At the r2SCAN+rVV10 level, a Ta atom (in C12H29N3Ta; bonded to 3 N, and to 2 O of the surface) of the adsorbed product of the step O-H* + Ta(NtBu)(NEt2)3 → O-Ta(NtBu)(NEt2)2* + HNEt2 on amorphous HfO2 with 6.7 OH groups/nm² (adsorption density 0.84 nm⁻²) (remark: one small patch, and a learned potential made the glass; the product may have lower forms) shows a shortest Ta–N bond of 1.77 Å, a length of the longest tantalum–nitrogen bond of 2.04 Å, a closest Ta–O contact distance to the surface of 2.07 Å, a longest Ta–O bond length to the surface of 2.19 Å and a vertical position with respect to the top non-H surface atom prior to adsorption of 0.9 Å.